{"compound": "51R-SiC", "space_group": "R3m", "system": "+1.2% uniaxial strain along [0001]", "method": "DFT-PBEsol", "E_strain [meV atom⁻¹]": 2.421, "applied uniaxial stress (σ > 0 for tension) [GPa]": 6.284}
{"compound": "UFeGa", "space_group": "P-62m", "system": "[0001] axis strained uniaxially by +0.8%", "method": "MACE-MPA-0 (machine-learned potential)", "E_strain [meV atom⁻¹]": 0.377, "applied uniaxial stress (σ > 0 for tension) [GPa]": 0.925}
{"compound": "MnAl", "space_group": "Pm-3m", "system": "[111] axis strained uniaxially by +0.75%", "method": "DFT-r2SCAN", "remark": "doubtful", "E_strain [meV atom⁻¹]": 0.009, "applied uniaxial stress (σ > 0 for tension) [GPa]": 1.835}
{"compound": "ordered AgCl0.5I0.5", "space_group": "P3m1", "system": "[11-20] axis strained uniaxially by +1%", "method": "PET-OMAD-S (machine-learned potential)", "E_strain [meV atom⁻¹]": 0.123, "applied uniaxial stress (σ > 0 for tension) [GPa]": 0.136}
{"compound": "pyrochlore Ca2Ta2O7", "system": "[111] axis strained uniaxially by +0.8%", "method": "PET-MAD-S 1.6 (machine-learned potential)", "E_strain [meV atom⁻¹]": 0.642, "applied uniaxial stress (σ > 0 for tension) [GPa]": 2.028}
{"compound": "InBr", "space_group": "Cmcm", "system": "-1.5% (010) biaxial strain", "method": "DFT (LDA)", "E_strain [meV atom⁻¹]": 2.078, "mean in-plane normal stress in the tension-positive convention [GPa]": -0.778}
{"compound": "Ba2FePtO6", "space_group": "Fm-3m", "system": "+1.6% biaxial strain in the (110) plane", "method": "MACE-MPA-0 (machine-learned potential)", "E_strain [meV atom⁻¹]": 5.359, "mean in-plane normal stress in the tension-positive convention [GPa]": 3.864}
{"compound": "Si5CSn4", "space_group": "R3m", "system": "-0.5% (11-20) biaxial strain", "method": "PET-OMAD-S (machine-learned potential)", "E_strain [meV atom⁻¹]": 0.450, "mean in-plane normal stress in the tension-positive convention [GPa]": -0.659}
{"compound": "WAl8", "space_group": "I4/mmm", "system": "-1% (001) biaxial strain", "method": "EAM (force field)", "remark": "doubtful: it relaxed to a cell whose proportions differ from the given one's by over 8%", "E_strain [meV atom⁻¹]": 1.030, "mean in-plane normal stress in the tension-positive convention [GPa]": -1.012}
{"compound": "ZrSnS2Se2", "space_group": "Cm", "system": "-3% (010) biaxial strain", "method": "PET-MAD-S 1.6 (machine-learned potential)", "E_strain [meV atom⁻¹]": 11.85, "mean in-plane normal stress in the tension-positive convention [GPa]": -2.514}
{"compound": "Sb4S3Se2Te", "space_group": "P3m1", "system": "under uniaxial strain of +1.5% in the [1-100] direction, other dimensions fixed", "method": "rev-vdW-DF2", "E_strain [meV atom⁻¹]": 1.409, "applied uniaxial stress (σ > 0 for tension) [GPa]": 1.121}
{"compound": "Co2Al5", "space_group": "P63/mmc", "system": "+1.6% biaxial strain in the (11-20) plane", "method": "EAM (force field)", "remark": "doubtful: the cells may differ in a second way, such as a distortion that only some of them made, so their differences needn't come from the stated change", "E_strain [meV atom⁻¹]": -7.986, "mean in-plane normal stress in the tension-positive convention [GPa]": -2.093}
{"compound": "Mg2GeSe4", "space_group": "Fd-3m", "system": "+1.5% biaxial strain in the (001) plane, other dimensions held", "method": "DFT-HSE06", "E_strain [meV atom⁻¹]": 4.313, "mean in-plane normal stress in the tension-positive convention [GPa]": 1.969}
{"compound": "Pb3Sb2O8", "space_group": "C2/m", "system": "(001) biaxial strain, ε∥ = +3%, ε⊥ = 0", "method": "rev-vdW-DF2", "E_strain [meV atom⁻¹]": 9.732, "mean in-plane normal stress in the tension-positive convention [GPa]": 3.254}
{"compound": "rhombohedral perovskite LaCrO3", "system": "+3% (10-10) biaxial strain", "method": "CHGNet 0.3.0 (machine-learned potential)", "E_strain [meV atom⁻¹]": 7.494, "mean in-plane normal stress in the tension-positive convention [GPa]": 4.551}
{"compound": "Hg7Se5Te2", "space_group": "R3m", "system": "+0.75% (0001) biaxial strain", "method": "Stillinger-Weber (force field)", "E_strain [meV atom⁻¹]": 0.799, "mean in-plane normal stress in the tension-positive convention [GPa]": 0.593}
{"compound": "Ge3Si6C", "space_group": "R3m", "system": "+2% (0001) biaxial strain", "method": "PET-OMAD-S (machine-learned potential)", "E_strain [meV atom⁻¹]": 8.167, "mean in-plane normal stress in the tension-positive convention [GPa]": 3.446}
{"compound": "Ca3Ga3Si2SbO14", "space_group": "P321", "system": "+1.5% biaxial strain in the (0001) plane", "method": "DFT-r2SCAN", "E_strain [meV atom⁻¹]": 2.681, "mean in-plane normal stress in the tension-positive convention [GPa]": 2.645}
{"compound": "Ti5C4N", "space_group": "Immm", "system": "+0.75% (010) biaxial strain", "method": "MACE-MPA-0 (machine-learned potential)", "E_strain [meV atom⁻¹]": 2.313, "mean in-plane normal stress in the tension-positive convention [GPa]": 4.826}
{"compound": "NaBa4Ta3O12", "space_group": "Im-3m", "system": "+3% [110]/[001] shear strain", "method": "MACE-MPA-0 (machine-learned potential)", "E_strain [meV atom⁻¹]": 3.167, "σ_shear [GPa]": 2.294}
{"compound": "Ni5CuGa4", "space_group": "P4/mmm", "system": "-1.6% biaxial strain in the (001) plane", "method": "SOGGA", "remark": "doubtful", "E_strain [meV atom⁻¹]": 1.353}
{"compound": "Sr3Zn2Sn2", "space_group": "Immm", "system": "+1.5% biaxial strain in the (001) plane", "method": "SevenNet-0 (machine-learned potential)", "E_strain [meV atom⁻¹]": 2.326, "mean in-plane normal stress in the tension-positive convention [GPa]": 0.794}
{"compound": "Bi2SbS2", "space_group": "C2/m", "system": "+3% (001) biaxial strain", "method": "DFT-r2SCAN", "E_strain [meV atom⁻¹]": 7.655, "mean in-plane normal stress in the tension-positive convention [GPa]": 1.365}
{"compound": "Ti7Mn2", "space_group": "C2/m", "system": "-0.8% biaxial strain in the (001) plane", "method": "SevenNet-l3i5 (machine-learned potential)", "E_strain [meV atom⁻¹]": 0.915, "mean in-plane normal stress in the tension-positive convention [GPa]": -1.172}